low-density a-InGaZnO4 model with ρ = 5.53 g·cm⁻³, O atom (bonded to 1 In, 1 Ga and 1 Zn; 3.92 Å from the defect) at interstitial H (charge -1; as a hydroxyl; nearest metals Ga at 2.4 Å, Zn at 2.5 Å, Ga at 2.7 Å, In at 2.9 Å and Zn at 3.0 Å) / LAK on r2SCAN geometries (remark: such values missed their lab check; a learned potential made the glass; metals trap two of the electrons, and in HSE06 such forms are almost never as stable as charge +1; includes a lasting rearrangement of the glass) / quadrupole coupling C_Q of ¹⁷O: 4.84 MHz